Ba16CrMn7O32 (No. 12) | r²SCANh (remark: the magnetic order is undecided) | largest atomic magnetic moment: 2.56 Bohr magnetons | magnetization: 0.01 T
antiperovskite Co3InN | r²SCAN | largest atomic magnetic moment: 1.09 Bohr magnetons | magnetization: 0.69 T | modulus of the electron spin polarization P(E_F): 51 % | ferromagnetic stabilization energy relative to the lowest competing magnetic order: 82 meV per magnetic atom